Calculated properties

Q: What does r2SCAN on HSE06 geometries give for a Si–Ga defect pair (Si_As–Ga_As) in GaAs (q = +1, S = 1, approx. Cs point group) (remark: the ground state is unsure)?
A: The sum of As atomic spin populations is 0.79 electrons, the sum of Ga atomic spin populations is 1.20 electrons and the sum of Si atomic spin populations is 0.01 electrons.